{"formula": "single Cd atom on S-deficient freestanding monolayer 1T-SnS2, one S atom removed from the top surface", "case": "binding site reached from above the sheet", "xc": "r²SCAN+rVV10", "Bader charge of Cd [e]": 0.44, "m_Hirshfeld(Cd) [Bohr magnetons]": 0.00, "total spin moment M_tot [Bohr magnetons]": 0.0, "d_min(Cd–Sn) [angstrom]": 2.94}
{"formula": "cubic purple plague (AuAl2)", "sg": "Fm-3m", "case": "vacancy-mediated cadmium diffusion, Al-site substitutional–vacancy pair, vacancy also on the Al site", "xc": "r2SCAN", "q_Bader(Cd) at the transition state [e]": 0.34, "local magnetic moment on Cd in the transition state [Bohr magnetons]": 0, "transition-state relaxation volume [Å3]": 8.5, "minimum Cd-Au distance at the transition state [angstrom]": 2.73, "minimum Cd-Al distance at the transition state [angstrom]": 3.01}
{"formula": "gallium phosphide (GaP)", "case": "(Cd_Ga + N_P) complex, charge -1, atom: Cd with 1 N at 2.31 Å and 3 P at 2.53 Å, part of the defect", "xc": "r2SCAN", "net Bader charge on Cd in the ground state [e]": 0.71}